First-principles data

## hexagonal LaVSi<sub>3</sub> in P6<sub>3</sub>/mmc
r²SCAN results
ρλ along the worst axis: 148 ×10⁻¹⁶ Ω m²

## orthorhombic Sr<sub>2</sub>AuAs in Amm2
r2SCAN+rVV10 results
theoretical E<sub>g</sub>^SOC: 0.00 eV

## orthorhombic Sr<sub>4</sub>Fe<sub>4</sub>O<sub>11</sub> in Cmmm
r2SCAN+U results
K/μ: 1.80
speed of longitudinal sound waves: 6.96 km/s
transverse wave speed c<sub>T</sub>: 3.93 km/s
mean sound speed: 4.37 km/s
T<sub>D</sub>: 565 K
κ<sub>ph</sub>,min: 1.6 W m-1 K-1

## monoclinic Tb<sub>2</sub>DyYN<sub>4</sub> in P2/m
r²SCAN results
d<sub>NN</sub>(Dy–N): 2.45 Å
d<sub>NN</sub>(Y–N): 2.45 Å
d<sub>NN</sub>(Tb–N): 2.46 Å

## orthorhombic Ti<sub>5</sub>Co<sub>6</sub>Ga in Immm
r²SCAN results
titanium 3d density of states at the Fermi energy per eV per titanium atom: 0.59
cobalt 3d density of states at the Fermi energy per eV per cobalt atom: 0.17
gallium 4s density of states at the Fermi energy per eV per gallium atom: 0.015
gallium 4p density of states at the Fermi energy per eV per gallium atom: 0.20

## monoclinic C<sub>10</sub>H<sub>5</sub>Ag<sub>2</sub>N<sub>3</sub>O<sub>4</sub> in Cc
r2SCAN+rVV10 results
average partial charge on silver by Bader partitioning: 0.62 e
average partial charge on carbon by Bader partitioning: 0.65 e
average partial charge on oxygen by Bader partitioning: -1.24 e
average partial charge on nitrogen by Bader partitioning: -1.27 e
average partial charge on hydrogen by Bader partitioning: 0.21 e

## monoclinic TlAsBr<sub>3</sub> in C2/m
HSE results
theoretical min. direct gap: 2.77 eV
theoretical E<sub>g</sub>^SOC: 2.58 eV
theoretical direct gap E<sub>g</sub>,dir with spin-orbit coupling included: 2.70 eV

## triclinic Ca<sub>5</sub>Cr<sub>3</sub>O<sub>13</sub> in P1
r2SCAN+U results
C<sub>24</sub>: -1.0 GPa
C<sub>25</sub>: -1.9 GPa
C<sub>26</sub>: -1.6 GPa
C<sub>34</sub>: 3.3 GPa
C<sub>35</sub>: 0.2 GPa
C<sub>36</sub>: 1.3 GPa

## orthorhombic LaRhAg in Cmcm
r²SCAN results
imaginary part of the dielectric constant due to interband transitions at 3 eV: 14
imaginary part of the dielectric constant due to interband transitions at 5 eV: 8.0

## rhombohedral YHf<sub>3</sub>Ru<sub>4</sub> in R-3m
r²SCAN results
remark: metallic, and in good metals electrons carry most of the heat
K/μ: 2.00
speed of longitudinal sound waves: 4.98 km/s
transverse wave speed c<sub>T</sub>: 2.73 km/s
mean sound speed: 3.04 km/s
T<sub>D</sub>: 349 K
κ<sub>ph</sub>,min: 0.86 W m-1 K-1

## triclinic Li<sub>3</sub>Sc<sub>2</sub>VO<sub>6</sub> in P-1
r2SCAN+U results
mean Li Bader volume: 3.1 Å^3
mean Sc Bader volume: 8.1 Å^3
mean V Bader volume: 8.0 Å^3
mean O Bader volume: 14.0 Å^3

## rhombohedral Ag<sub>6</sub>AlF<sub>12</sub> in R-3
r²SCAN results
average partial charge on silver by Bader partitioning: 1.06 e
average partial charge on aluminum by Bader partitioning: 2.63 e
average partial charge on fluorine by Bader partitioning: -0.75 e